Calculated properties

orthorhombic Au2BaSiS4 (space group I222) was studied in r2SCAN+rVV10, where its isochoric specific heat at 298 K equals 0.259 J/(g K).
orthorhombic thallium(I) perchlorate (space group Pnma) was studied in r²SCAN, where its isochoric specific heat at 298 K equals 0.341 J/(g K).
monoclinic Ti3Pb2O8 (space group C2/m) was studied in r2SCAN+rVV10, where its isochoric specific heat at 298 K equals 0.371 J/(g K).
ZnO (space group F-43m) was studied in r²SCAN, where its isochoric specific heat at 298 K equals 0.489 J/(g K).
Within r²SCAN, rhombohedral SnZrCa2O6 (space group R3) is found to have an isochoric specific heat at 298 K of 0.511 J/(g K).
Bi2MgHfO6 (space group R3) was studied in r²SCAN, where its isochoric specific heat at 298 K equals 0.284 J/(g K).
monoclinic AlAgBa2S4 (space group P2_1/c) was studied in r2SCAN+rVV10, where its isochoric specific heat at 298 K equals 0.341 J/(g K).
trigonal Mn2CaAs2 (space group P-3m1) was studied in r²SCAN, where its isochoric specific heat at 298 K equals 0.393 J/(g K).
trigonal PtCaTeO6 (space group P312) was studied in r²SCAN, where its isochoric specific heat at 298 K equals 0.356 J/(g K).
Within r2SCAN+rVV10, orthorhombic NaKTe (space group Pnma) is found to have an isochoric specific heat at 298 K of 0.384 J/(g K).
rhombohedral In3O3N (space group R-3m) was studied in r²SCAN, where its isochoric specific heat at 298 K equals 0.343 J/(g K).
orthorhombic TaY3O7 (space group C222_1) was studied in r²SCAN, where its isochoric specific heat at 298 K equals 0.386 J/(g K).